Computed values

[r²SCAN + one-dimensional multiphonon theory with HSE06 coupling] anatase TiO2, point defect Ge_Ti, N↑ − N↓ equivalent to 1 μB at q = +1 and 0 μB at q = 0 (remark: one charge would lose its carrier to a band; the host also self-traps holes; from an extrapolated curve; such values missed their lab check badly, and real capture can be far faster): direct MPE hole capture cross section at room temperature (initial charge 0) = 3.4e-17 cm²
[HSE] m-HfO2, point defect Ag_Hf, charge -2, spin 1/2, about C1 symmetry, nucleus: O with 4 Hf at 2.10 to 2.27 Å, 4.47 Å from the atom with the most spin: principal component of A(¹⁷O) with the smallest absolute value = -2.72 MHz, principal component of A(¹⁷O) with the second-largest magnitude = -2.78 MHz, principal component of A(¹⁷O) with the largest absolute value = -9.29 MHz, A_iso^core(¹⁷O) = 1.68 MHz